## monoclinic K1 Rb1 S4 Sb2 in C2
r2SCAN+D3(BJ) results
energy of formation: -0.93 eV/atom

## hexagonal Sr2Cu3Al6 intermetallic in P-62m
DFT-HSE06 results
remark: doubtful: it includes the strain energy of another functional's geometry
energy of formation: -0.23 eV/atom

## tetragonal Sc5Ni4Zn intermetallic in P4/mmm
DFT (LDA) results
remark: doubtful: it includes the strain energy of another functional's geometry
energy of formation: -0.46 eV/atom

## trigonal Ta4Nb5 intermetallic in P-3m1
r2SCAN+SOC results
remark: doubtful: it includes the strain energy of another functional's geometry
energy of formation: 0.00 eV/atom

## monoclinic S1 Te3 W2 in Cm
DFT (LDA) results
remark: doubtful: it includes the strain energy of another functional's geometry
energy of formation: -0.28 eV/atom

## orthorhombic CuMn2Sn2 intermetallic in Pmma
PET-OMat-S (machine-learned potential) results
energy of formation: 0.01 eV/atom

## Ru2Te3 in R-3
AM05 results
remark: doubtful: it includes the strain energy of another functional's geometry
energy of formation: -0.11 eV/atom

## tetragonal Co8FeRu5Ni2 intermetallic in I-42m
DFT-PBEsol results
energy of formation: 0.12 eV/atom

## cubic gold tantalum sulfide (Au3TaS4) in P-43m
PET-OMat-S (machine-learned potential) results
energy of formation: -0.37 eV/atom

## trigonal Co4Pd3Ni3 intermetallic in P3m1
DFT-HSE06 results
energy of formation: -0.13 eV/atom

## monoclinic Cd2 S2 Te1 Zn1 in Cm
DFT (LDA) results
remark: doubtful: it includes the strain energy of another functional's geometry
energy of formation: -0.57 eV/atom

## tetragonal Hf2AgPdCu2 intermetallic in I4/mmm
DFT-PBEsol results
energy of formation: -0.32 eV/atom

## V2Ru in Cmcm
MACE-MPA-0 (machine-learned potential) results
energy of formation: -0.31 eV/atom

## monoclinic Ti2Pt6CuAg3 intermetallic in Cm
rVV10 results
remark: doubtful: it includes the strain energy of another functional's geometry
energy of formation: -0.39 eV/atom

## orthorhombic Ta4NbMo2 intermetallic in Cmmm
PET-MAD-S 1.6 (machine-learned potential) results
energy of formation: 0.00 eV/atom

## orthorhombic CuAl5 intermetallic in Pmmm
DFT-HSE06 results
remark: doubtful: it includes the strain energy of another functional's geometry
energy of formation: -0.02 eV/atom

## La2TiMn3B4 in C222
MACE-MPA-0 (machine-learned potential) results
energy of formation: -0.27 eV/atom

## Fe7Co5Pd2 in P4/mmm
SevenNet-0 (machine-learned potential) results
energy of formation: -0.03 eV/atom

## monoclinic Ag7In3 intermetallic in C2/m
DFT-HSE06 results
energy of formation: -0.06 eV/atom

## orthorhombic cesium palladium sulfide (Cs2Pd3S4) in Fmmm
DFT-r2SCAN results
energy of formation: -0.92 eV/atom

## tetragonal ScRuIn intermetallic in I4mm
PET-OMat-S (machine-learned potential) results
energy of formation: -0.41 eV/atom

## Rb2KTcO4 in I-4
SevenNet-l3i5 (machine-learned potential) results
energy of formation: -1.56 eV/atom

## V8Ru in I4/mmm
N12 results
remark: doubtful: it includes the strain energy of another functional's geometry
energy of formation: -0.14 eV/atom

## monoclinic calcium silver fluoride (Ca3Ag2F8) in P2/m
r2SCAN+SOC results
remark: doubtful: it includes the strain energy of another functional's geometry
energy of formation: -3.18 eV/atom

## monoclinic Mg6Y3ScCo4 intermetallic in Cm
DFT-PBEsol results
energy of formation: -0.13 eV/atom

## trigonal Cr2 Sb1 Te6 in P-31m
DFT-HSE06 results
remark: not the ground state; doubtful: it includes the strain energy of another functional's geometry
energy of formation: -0.24 eV/atom

## trigonal Al5 As3 In1 P3 in P3m1
PET-OMAD-S (machine-learned potential) results
energy of formation: -0.26 eV/atom

## monoclinic Ag1 S2 Se2 Y5 in C2/m
PET-MAD-S 1.6 (machine-learned potential) results
energy of formation: -1.76 eV/atom

## monoclinic Pd2Pt5Au3Ag intermetallic in Cm
DFT-PBEsol results
energy of formation: 0.03 eV/atom

## orthorhombic yttrium germanide (Y5Ge6) in Cmmm
r2SCAN+D3(BJ)-ATM results
energy of formation: -0.90 eV/atom

## rhombohedral Ni2Sn3 intermetallic in R-3c
DFT-r2SCAN results
energy of formation: -0.12 eV/atom

## hexagonal Co4FeNi3 intermetallic in P-6m2
WC results
remark: doubtful: it includes the strain energy of another functional's geometry
energy of formation: -0.01 eV/atom